{"formula": "CeBi2O4Cl", "sg": "P4/mmm", "xc": "r2SCAN+U", "calculated band gap with spin-orbit coupling [eV]": 0.00}